Simulation summary

IrRhTi2As2 in Pm, vacant titanium site (Va(Ti)), Wyck. 1a, frac. coords. 0 0 0 by r2SCAN with HSE06 band edges → number of unpaired electrons in the +2 charge state 0.00, number of unpaired electrons in the +1 charge state 1, number of unpaired electrons in the -2 charge state 2, number of unpaired electrons in the -3 charge state 1, number of unpaired electrons in the -4 charge state 0.00
BST 50/50 (BaSrTi2O6) in I4mm, neutral vacant oxygen site (Va(O)), 4b lattice site, (x, y, z) = (0, 0.5, 0.01), O-rich chemical potential limit by r²SCAN → E_f (unrelaxed) 6.49 eV, ΔM_tot 0.0 Bohr magnetons